First-principles data

crystal  case  method  remark  result
polar o-HfO2 co-doped on the cation sublattice with La (6.25%) and V (6.25%)  mechanically free, single Hf28La2V2O64 SQS, monodomain, long axis as 1, polarization as 3, sign of P taken from the fluorite reference  r²SCAN+rVV10  functionals disagree widely  clamped-ion piezoelectric constant e33 0.58 C/m2; piezoelectric tensor component e33, internal-displacement contribution -1.91 C/m2
Pca2_1 ZrO2:Sr with 3.12% Sr on the cation sublattice and 1.56% compensating plus 1.56% uncompensated V_O on the O sublattice  mechanically free, single Zr31SrO62 SQS, monodomain, long axis as 1, polarization as 3, sign of P taken from the fluorite reference  r²SCAN+rVV10  -  clamped-ion piezoelectric constant e33 0.60 C/m2; piezoelectric tensor component e33, internal-displacement contribution -2.31 C/m2; clamped-ion elastic stiffness C33 405 GPa
wurtzite GaN with 8.33% Zn and 8.33% Zr on the cation sublattice  (0001) monodomain film, in-plane biaxial strain +2%, a single quasi-random Ga40Zn4Zr4N48 configuration  r²SCAN+rVV10  -  clamped-ion piezoelectric constant e33 -0.83 C/m2; piezoelectric tensor component e33, internal-displacement contribution 2.33 C/m2; clamped-ion elastic stiffness C33 399 GPa
wurtzite-structure ZnS with 33.3% of its cation sites occupied by Ca  unstressed single-domain crystal, disorder represented by a single Zn32Ca16S48 quasirandom cell  r²SCAN+rVV10  -  clamped-ion piezoelectric constant e33 -0.49 C/m2; piezoelectric tensor component e33, internal-displacement contribution 1.47 C/m2; clamped-ion elastic stiffness C33 142 GPa